1. bare Pt(111), one impact of a neutral 6.8 eV Xe atom, incident at 45° from the normal, on a line that passes 1.31 Å from Pt at the top and 1.61 Å from Pt at the top, slab at 0 K, depths below the host's highest atom, negative above it: r2SCAN molecular dynamics (remark: one trajectory, not a mean) instantaneous projectile kinetic energy (t = 129.2 fs) 3.44 eV, instantaneous projectile kinetic energy (t = 135 fs) 3.26 eV, instantaneous projectile kinetic energy (t = 191.3 fs) 4.15 eV, instantaneous projectile kinetic energy (t = 243.1 fs) 4.34 eV, instantaneous projectile kinetic energy (t = 294.7 fs) 4.29 eV, instantaneous projectile kinetic energy (t = 346.7 fs) 4.24 eV
2. bare Cu(111), one impact of a neutral 5 eV H atom, incident along the normal, on a line that passes 0.71 Å from Cu at the top and 1.90 Å from Cu at the top, slab at 0 K, at the moment of the greatest force on the projectile: r2SCAN molecular dynamics (remark: the total energy wasn't well conserved; one trajectory, not a mean; leaves out the loss to the electrons, which may be larger) projectile kinetic energy 3.32 eV
3. pristine W(100), one impact of a neutral 8 eV He atom, target at 0 K, bombarded at normal incidence, line of incidence 1.08 Å from W in the surface plane and 1.44 Å from W 1.5 Å beneath it, depth zero at the highest host atom, negative on the vacuum side: r2SCAN molecular dynamics (remark: one trajectory, not a mean) instantaneous projectile kinetic energy (t = 0.7 fs) 7.97 eV, instantaneous projectile kinetic energy (t = 4 fs) 7.90 eV, instantaneous projectile kinetic energy (t = 7.3 fs) 7.70 eV, instantaneous projectile kinetic energy (t = 10.7 fs) 6.87 eV, instantaneous projectile kinetic energy (t = 14.7 fs) 3.47 eV, instantaneous projectile kinetic energy (t = 19.2 fs) 4.99 eV
4. a-SiO$_2$ (free OH areal density 1.4 nm⁻²), one impact of a neutral 15 eV Ar atom, incident along the normal, aimed at a point 0.1 Å from the highest Si atom, on a line that passes 1.28 Å from O at the top and 1.96 Å from H 0.1 Å above the top, slab at 0 K, depths below the host's highest atom, negative above it: r2SCAN molecular dynamics (remark: one trajectory, not a mean; a learned potential made the glass) instantaneous projectile kinetic energy (t = 1.3 fs) 15.01 eV, instantaneous projectile kinetic energy (t = 8.8 fs) 14.87 eV, instantaneous projectile kinetic energy (t = 16.3 fs) 13.78 eV, instantaneous projectile kinetic energy (t = 25.3 fs) 9.06 eV, instantaneous projectile kinetic energy (t = 35.8 fs) 2.36 eV, instantaneous projectile kinetic energy (t = 40.3 fs) 0.93 eV
5. clean m-HfO$_2$($\bar{1}$11), one impact of a neutral 25 eV Ar atom, perpendicular impact on a slab at 0 K, lateral offsets of 0.83 Å from O lying 1.0 Å below the uppermost host atom and 1.46 Å from Hf lying 1.5 Å below it, depth negative above that atom: r2SCAN molecular dynamics (remark: one trajectory, not a mean) instantaneous projectile kinetic energy (t = 37.7 fs) 2.14 eV, instantaneous projectile kinetic energy (t = 53.6 fs) 2.74 eV, instantaneous projectile kinetic energy (t = 78.8 fs) 1.49 eV, instantaneous projectile kinetic energy (t = 102.8 fs) 1.78 eV, instantaneous projectile kinetic energy (t = 144.8 fs) 1.87 eV, instantaneous projectile kinetic energy (t = 165.8 fs) 1.87 eV
6. F/Si(100) at a coverage of 13.5 atoms/nm² (starting from the clean p(2×2) buckled-dimer surface), one impact of a neutral 25 eV Ar atom, incident along the normal, on a line that passes 1.99 Å from F 0.9 Å above the top and 1.23 Å from F 0.2 Å below the top, slab at 0 K, depths below the host's highest atom, negative above it: r2SCAN molecular dynamics (remark: one trajectory, not a mean) instantaneous projectile kinetic energy (t = 32.7 fs) 14.28 eV, instantaneous projectile kinetic energy (t = 40.5 fs) 11.43 eV, instantaneous projectile kinetic energy (t = 89.6 fs) 1.52 eV, instantaneous projectile kinetic energy (t = 161.6 fs) 2.11 eV, instantaneous projectile kinetic energy (t = 215.6 fs) 2.69 eV, instantaneous projectile kinetic energy (t = 269.6 fs) 2.67 eV
7. one-layer-thick 2D MoS$_2$, one impact of a neutral 25 eV Ar atom, incidence ⊥ surface, two top-layer S atoms 1.44 and 1.89 Å off the incident axis, slab T = 0 K, depth from the top host atom (+ below, − above): r2SCAN molecular dynamics (remark: one trajectory, not a mean) instantaneous projectile kinetic energy (t = 77.1 fs) 0.07 eV, instantaneous projectile kinetic energy (t = 155 fs) 1.43 eV, instantaneous projectile kinetic energy (t = 187.5 fs) 5.93 eV, instantaneous projectile kinetic energy (t = 199.2 fs) 6.85 eV, instantaneous projectile kinetic energy (t = 221.5 fs) 7.12 eV
8. bare Ru(0001), one impact of a neutral 5 eV H atom, incident along the normal, aimed at a point 0.1 Å from the highest Ru atom, on a line that passes 0.10 Å from Ru at the top and 1.48 Å from Ru 2.0 Å below the top, slab at 0 K, depths below the host's highest atom, negative above it: r2SCAN molecular dynamics (remark: one trajectory, not a mean; leaves out the loss to the electrons, which may be larger) instantaneous projectile kinetic energy (t = 0.3 fs) 5.38 eV, instantaneous projectile kinetic energy (t = 2.2 fs) 6.65 eV, instantaneous projectile kinetic energy (t = 3.9 fs) 7.50 eV, instantaneous projectile kinetic energy (t = 5.8 fs) 0.11 eV, instantaneous projectile kinetic energy (t = 6.7 fs) 3.39 eV, instantaneous projectile kinetic energy (t = 8.5 fs) 7.23 eV
9. graphite(0001) surface, one impact of a neutral 36 eV Ar atom, incidence ⊥ surface, two top-layer C atoms 0.70 and 0.72 Å off the incident axis, slab T = 0 K, depth from the top host atom (+ below, − above): r2SCAN molecular dynamics (remark: one trajectory, not a mean) instantaneous projectile kinetic energy (t = 66.8 fs) 0.66 eV, instantaneous projectile kinetic energy (t = 93.7 fs) 1.62 eV, instantaneous projectile kinetic energy (t = 113.4 fs) 2.85 eV, instantaneous projectile kinetic energy (t = 128.3 fs) 3.78 eV, instantaneous projectile kinetic energy (t = 144.3 fs) 4.00 eV
10. Si0.5Ge0.5(100)-(2×1), with one Cl on each dimer atom, one impact of a neutral 25 eV Ar atom, incident along the normal, aimed at a point 0.1 Å from the highest atom, which is Cl, on a line that passes 0.10 Å from Cl 2.0 Å above the top and 0.75 Å from Ge at the top, slab at 0 K, depths below the host's highest atom, negative above it: r2SCAN molecular dynamics (remark: one trajectory, not a mean) instantaneous projectile kinetic energy (t = 63.9 fs) 1.56 eV, instantaneous projectile kinetic energy (t = 87.5 fs) 1.56 eV
11. restructured model of amorphous Si$_3$N$_4$ containing NH$_2$ and NH, one impact of a neutral 15 eV Ar atom, incident along the normal, aimed at a point 0.1 Å from the middle of the widest gap between the top atoms, on a line that passes 1.87 Å from H 2.1 Å below the top and 0.54 Å from N 3.1 Å below the top, slab at 0 K, depths below the host's highest atom, negative above it: r2SCAN molecular dynamics (remark: the total energy wasn't well conserved; one trajectory, not a mean; a learned potential made the glass) instantaneous projectile kinetic energy (t = 63.9 fs) 1.05 eV, instantaneous projectile kinetic energy (t = 91.5 fs) 1.00 eV, instantaneous projectile kinetic energy (t = 172.5 fs) 2.71 eV, instantaneous projectile kinetic energy (t = 222 fs) 2.86 eV, instantaneous projectile kinetic energy (t = 272.6 fs) 2.82 eV, instantaneous projectile kinetic energy (t = 337.5 fs) 2.93 eV